Computed values

wurtzite AlN (space group P63mc), P on Al's site, net spin 1 μB at charge +1 and 0 μB at charge 0, in a metastable form at charge +1 / HISS + one-dimensional multiphonon theory with HSE06 coupling (remark: one charge is never the lowest (negative U); depends on where the coupling is taken; such values missed their lab check badly, and real capture can be far faster) / direct multiphonon capture cross-section at 300 K (hole capture at charge 0) 3.2e-22 cm²
monoclinic zirconium dioxide (space group P2<sub>1</sub>/c), point defect Cu<sub>Zr</sub>, M<sub>tot</sub> = 1 μ_B at q = 0, M<sub>tot</sub> = 0 μ_B at q = -1 / r2SCAN + one-dimensional multiphonon theory with HSE06 coupling (remark: the spin is unsure; the host also self-traps holes; from an extrapolated curve; such values missed their lab check badly, and real capture can be far faster) / direct multiphonon capture cross-section at 300 K (hole capture at charge -1) 1.7e-15 cm²
HfZrO4 (space group Pc), Au on Hf's site, net spin 0 μB at charge -1 and 1 μB at charge -2 / HISS + one-dimensional multiphonon theory with HSE06 coupling (remark: the host also self-traps holes; other routes probably dominate; depends on where the coupling is taken; such values missed their lab check badly, and real capture can be far faster) / direct multiphonon capture cross-section at 300 K (hole capture at charge -2) 1.7e-22 cm²
baddeleyite-type hafnia, Ta<sub>Hf</sub>–N<sub>O</sub> complex, at the O site with 4 Hf neighbors (average distance 2.20 Å), spin moment 0 μB in the 0 charge state and 1 μB in the -1 charge state / HISS + one-dimensional multiphonon theory with HSE06 coupling (remark: from an extrapolated curve; near or past the s-wave limit, so it only shows fast capture; such values missed their lab check badly, and real capture can be far faster) / direct multiphonon capture cross-section at 300 K (electron capture at charge 0) 5.4e-14 cm²
silicon (Si), S<sub>Si</sub>–B<sub>Si</sub> complex, M<sub>tot</sub> = 0 μ_B at q = +1, M<sub>tot</sub> = 1 μ_B at q = 0 / r2SCAN + one-dimensional multiphonon theory with HSE06 coupling (remark: from an extrapolated curve; other routes probably dominate; such values missed their lab check badly, and real capture can be far faster) / direct multiphonon capture cross-section at 300 K (hole capture at charge 0) 1.2e-23 cm²
c-boron nitride, point defect Cr<sub>B</sub>, M<sub>tot</sub> = 2 μ_B at q = +1, M<sub>tot</sub> = 3 μ_B at q = 0 / r2SCAN + one-dimensional multiphonon theory with HSE06 coupling (remark: other routes probably dominate; such values missed their lab check badly, and real capture can be far faster) / direct multiphonon capture cross-section at 300 K (hole capture at charge 0) 6.3e-23 cm²
c-indium(III) oxide, point defect Se<sub>O</sub>, net magnetization 1 μB (q = +3), 0 μB (q = +2), metastable geometry for q = +3 / HSE06 + one-dimensional multiphonon theory (remark: it has rearranged away from the named sites; one charge is never the lowest (negative U); from an extrapolated curve; other routes probably dominate; such values missed their lab check badly, and real capture can be far faster) / direct multiphonon capture cross-section at 300 K (electron capture at charge +3) 3.5e-21 cm² / direct multiphonon capture cross-section at 150 K (electron capture at charge +3) 4.6e-23 cm² / direct multiphonon capture cross-section at 450 K (electron capture at charge +3) 6.3e-20 cm² / direct multiphonon capture coefficient at 300 K (electron capture at charge +3) 8.8e-14 cm³/s / activation energy of the capture cross-section near 300 K (electron capture at charge +3) 0.19 eV
4H-SiC (space group P63mc), As on Si's site next to a vacancy of Si, on the hexagonal site of Si and the quasi-cubic site of Si, net spin 2 μB at charge +1 and 3 μB at charge 0, in a metastable form at charge +1 / DD-r2SCAN + one-dimensional multiphonon theory with HSE06 coupling (remark: the same atoms are lower as another defect; may be a broken-symmetry spin state; the spin is unsure; such values missed their lab check badly, and real capture can be far faster) / direct multiphonon capture cross-section at 300 K (hole capture at charge 0) 1.2e-17 cm²
beta-gallium(III) oxide (space group C2/m), V<sub>O</sub>–S<sub>O</sub> complex, on O bonded to 3 Ga at 1.91 Å on average and O bonded to 3 Ga at 1.91 Å on average, magnetization 0 μB per cell at charge +2 and 1 μB per cell at charge +1, not the lowest-energy form at charge +2 / HISS + one-dimensional multiphonon theory with HSE06 coupling (remark: one charge is never the lowest (negative U); one vibration describes it poorly; from an extrapolated curve; near or past the s-wave limit, so it only shows fast capture; such values missed their lab check badly, and real capture can be far faster) / direct multiphonon capture cross-section at 300 K (electron capture at charge +2) 3.8e-12 cm²
zinc(II) oxide (ZnO), point defect As<sub>O</sub>, M<sub>tot</sub> = 1 μ_B at q = +4, M<sub>tot</sub> = 0 μ_B at q = +3 / HISS + one-dimensional multiphonon theory with HSE06 coupling (remark: it has rearranged away from the named sites; one charge is never the lowest (negative U); the same atoms are lower as another defect; an unsure charge correction; from an extrapolated curve; other routes probably dominate; such values missed their lab check badly, and real capture can be far faster) / direct multiphonon capture cross-section at 300 K (electron capture at charge +4) 2.4e-20 cm²
beta-Si3N4 (space group P63/m), Ge on Si's site next to Hf on Si's site, net spin 0 μB at charge 0 and 1 μB at charge -1 / r2SCAN + one-dimensional multiphonon theory with HSE06 coupling (remark: one charge is never the lowest (negative U); the pair isn't bound at some charges; such values missed their lab check badly, and real capture can be far faster) / direct multiphonon capture cross-section at 300 K (electron capture at charge 0) 4.8e-14 cm²
zinc-blende InP (space group F-43m), Nb on In's site, net spin 0 μB at charge +2 and 1 μB at charge +1 / HSE06 + one-dimensional multiphonon theory (remark: other routes probably dominate; such values missed their lab check badly, and real capture can be far faster) / direct multiphonon capture cross-section at 300 K (hole capture at charge +1) 6.4e-20 cm² / direct multiphonon capture cross-section at 150 K (hole capture at charge +1) 3.2e-20 cm² / direct multiphonon capture cross-section at 450 K (hole capture at charge +1) 7.8e-20 cm² / direct multiphonon capture coefficient at 300 K (hole capture at charge +1) 9e-13 cm³/s / activation energy of the capture cross-section near 300 K (hole capture at charge +1) 0.02 eV
InGaZnO4 (space group P2/m), Hf on In's site next to W on In's site, with its cations ordered, on the In site with 6 O neighbours at a mean 2.19 Å and the In site with 6 O neighbours at a mean 2.19 Å, net spin 1 μB at charge +3 and 2 μB at charge +2, in a metastable form at charge +2 / HSE06 + one-dimensional multiphonon theory (remark: the pair isn't bound at some charges; such values missed their lab check badly, and real capture can be far faster) / direct multiphonon capture cross-section at 300 K (electron capture at charge +3) 1.8e-14 cm² / direct multiphonon capture cross-section at 150 K (electron capture at charge +3) 9.4e-15 cm² / direct multiphonon capture cross-section at 450 K (electron capture at charge +3) 2.2e-14 cm² / direct multiphonon capture coefficient at 300 K (electron capture at charge +3) 4.2e-07 cm³/s / activation energy of the capture cross-section near 300 K (electron capture at charge +3) 0.02 eV
tetragonal rutile stannic oxide, point defect Mo<sub>Sn</sub>, M<sub>tot</sub> = 1 μ_B at q = +1, M<sub>tot</sub> = 2 μ_B at q = 0 / HSE06 + one-dimensional multiphonon theory (remark: other routes probably dominate; depends on where the coupling is taken; such values missed their lab check badly, and real capture can be far faster) / direct multiphonon capture cross-section at 300 K (hole capture at charge 0) 4.8e-23 cm² / direct multiphonon capture cross-section at 150 K (hole capture at charge 0) 2e-23 cm² / direct multiphonon capture cross-section at 450 K (hole capture at charge 0) 2.6e-22 cm² / direct multiphonon capture coefficient at 300 K (hole capture at charge 0) 4.8e-16 cm³/s / activation energy of the capture cross-section near 300 K (hole capture at charge 0) 0.08 eV
rutile (titania), point defect Os<sub>Ti</sub>, M<sub>tot</sub> = 1 μ_B at q = -1, M<sub>tot</sub> = 0 μ_B at q = -2 / r2SCAN + one-dimensional multiphonon theory with HSE06 coupling (remark: the spin is unsure; depends on the cell's size; other routes probably dominate; such values missed their lab check badly, and real capture can be far faster) / direct multiphonon capture cross-section at 300 K (electron capture at charge -1) 1.3e-18 cm²
zinc(II) selenide (ZnSe), point defect Au<sub>Zn</sub>, M<sub>tot</sub> = 1 μ_B at q = 0, M<sub>tot</sub> = 0 μ_B at q = -1 / HSE06 + one-dimensional multiphonon theory (remark: from an extrapolated curve; other routes probably dominate; such values missed their lab check badly, and real capture can be far faster) / direct multiphonon capture cross-section at 300 K (hole capture at charge -1) 7.5e-18 cm² / direct multiphonon capture cross-section at 150 K (hole capture at charge -1) 9.3e-20 cm² / direct multiphonon capture cross-section at 450 K (hole capture at charge -1) 9.5e-17 cm² / direct multiphonon capture coefficient at 300 K (hole capture at charge -1) 9.1e-11 cm³/s / activation energy of the capture cross-section near 300 K (hole capture at charge -1) 0.17 eV
gallium(III) nitride (GaN), N<sub>i</sub>–In<sub>Ga</sub> complex, M<sub>tot</sub> = 1 μ_B at q = +2, M<sub>tot</sub> = 2 μ_B at q = +1 / r2SCAN + one-dimensional multiphonon theory with HSE06 coupling (remark: the pair isn't bound at some charges; one charge would lose its carrier to a band; other routes probably dominate; such values missed their lab check badly, and real capture can be far faster) / direct multiphonon capture cross-section at 300 K (electron capture at charge +2) 8.2e-22 cm²
alpha-aluminum oxide (space group R-3c), V<sub>O</sub>–C<sub>Al</sub> complex, M<sub>tot</sub> = 1 μ_B at q = +2, M<sub>tot</sub> = 0 μ_B at q = +1 / HISS + one-dimensional multiphonon theory with HSE06 coupling (remark: one charge is never the lowest (negative U); a lower electronic state was found; one vibration describes it poorly; such values missed their lab check badly, and real capture can be far faster) / direct multiphonon capture cross-section at 300 K (hole capture at charge +1) 1.1e-19 cm²
cubic yttria, point defect Bi<sub>Y</sub>, at the Y site with 6 O neighbors (average distance 2.28 Å), spin moment 1 μB in the +1 charge state and 0 μB in the 0 charge state / r2SCAN + one-dimensional multiphonon theory with HSE06 coupling (remark: one charge is never the lowest (negative U); the host also self-traps holes; from an extrapolated curve; such values missed their lab check badly, and real capture can be far faster) / direct multiphonon capture cross-section at 300 K (hole capture at charge 0) 1e-15 cm²
low quartz (silicon dioxide), P<sub>Si</sub>–B<sub>Si</sub> complex, net magnetization 1 μB (q = +1), 0 μB (q = 0), metastable geometry for q = 0 / HSE06 + one-dimensional multiphonon theory (remark: near or past the s-wave limit, so it only shows fast capture; such values missed their lab check badly, and real capture can be far faster) / direct multiphonon capture cross-section at 300 K (hole capture at charge 0) 5.2e-14 cm² / direct multiphonon capture cross-section at 150 K (hole capture at charge 0) 7.8e-14 cm² / direct multiphonon capture cross-section at 450 K (hole capture at charge 0) 3.9e-14 cm² / direct multiphonon capture coefficient at 300 K (hole capture at charge 0) 3e-07 cm³/s / activation energy of the capture cross-section near 300 K (hole capture at charge 0) -0.02 eV
argutite (germania), point defect W<sub>Ge</sub>, M<sub>tot</sub> = 0 μ_B at q = +2, M<sub>tot</sub> = 1 μ_B at q = +1 / r2SCAN + one-dimensional multiphonon theory with HSE06 coupling (remark: other routes probably dominate; such values missed their lab check badly, and real capture can be far faster) / direct multiphonon capture cross-section at 300 K (electron capture at charge +2) 4.7e-17 cm² / direct multiphonon capture cross-section at 300 K (hole capture at charge +1) 1.3e-24 cm²